Calculated properties

We ran PET-OMAD-S (machine-learned potential) on Mg₆BiSb₃ (Cm) and found that its formation energy per atom is -0.3 eV per atom.
We ran DFT-LDA on MoSeTe (R3m) and found that its formation energy per atom is -0.5 eV per atom.